DFT (r2SCAN) predicts that CaO4Ru [P-1, triclinic] has an E_form of -1.8 eV atom⁻¹.
DFT (r2SCAN) predicts that Al16CoFe3Nb3Sc [P4mm, tetragonal] has an E_form of -0.4 eV atom⁻¹.
DFT (r2SCAN) gives CaRuSb2Te6 [C2/m, monoclinic] an E_form of -0.4 eV atom⁻¹.
DFT (r2SCAN) gives LiCuMg3Se4 [P-43m] (no spin) an E_form of -1.2 eV atom⁻¹.
hybrid DFT (HSE06) gives Cu2Ge3O8 [C2/m, monoclinic] an E_form of -1.3 eV atom⁻¹.
DFT (r2SCAN) predicts that BaMo2Te4 [P-1, triclinic] has an E_form of -0.6 eV atom⁻¹.
DFT (r2SCAN) gives Cu12Se16V4Zr [I-43m, cubic] an E_form of -0.5 eV atom⁻¹.
r²SCAN+U gives F6FeMn [P2/c, monoclinic] an E_form of -2.7 eV atom⁻¹.